Calculated properties

formula; space group; functional; remark; total energy with respect to the P21/c structure [meV per atom]
HfO2; P42/nmc; revTPSS; -; 44.58
CdI2-type ZrSe2; -; PET-OMat-S (machine-learned potential); doubtful: it includes the strain energy of another functional's geometry; -112.0
alpha-WO3; P4/nmm; DFT (PBEsol); doubtful: it includes the strain energy of another functional's geometry; 3.57
t-ZrO2; -; DFT (PBEsol); -; 26.66